Simulation summary

Calculations on Rb3Cu4O8 (P-1) with r2SCAN yield a magnetization M of 0.07 μB per atom.

Calculations on BiCaBa3I5 (Cmmm, No. 65) with vdW-DF-cx yield a magnetization M of 0.00 μB per atom.

With r2SCAN, we obtain for Al2MgGe2 (P-3m1, No. 164) a magnetization M of 0.00 μB per atom.

With r2SCAN+rVV10, we obtain for TcCs2NCl5 (I4mm, No. 107) a magnetization M of 0.00 μB per atom.

With r2SCAN+rVV10, we obtain for UThSb2As2 (I4/mmm, No. 139) a magnetization M of 0.00 μB per atom.

With PBE+U, we obtain for MnWO4 (manganese(II) tungstate) (I41md, No. 109) a magnetization M of 0.00 μB per atom.

Calculations on RuZr6Sb2 (P-62m, No. 189) with r2SCAN yield a magnetization M of 0.00 μB per atom.

With r2SCAN+rVV10, we obtain for C2H9N5Cl2 (P21/c, No. 14) a magnetization M of 0.00 μB per atom.

Calculations on Pd3MnO4 (P-43n, No. 218) with r2SCAN+U yield a magnetization M of 0.00 μB per atom.

With r2SCANh, we obtain for CaNaP (F-43m, No. 216) a magnetization M of 0.00 μB per atom.

Calculations on Cs2AgPdBr5 (P4/mmm) with r2SCAN+rVV10 yield a magnetization M of 0.00 μB per atom.

With r2SCAN, we obtain for TlCoCs2H6 (Fm-3m, No. 225) a magnetization M of 0.00 μB per atom.